Calculated properties

r²SCAN gives monoclinic InLaGe2O7 (C2/m) (remark: doubtful: it includes the strain energy of another functional's geometry) an E_f of -2.36 eV/atom.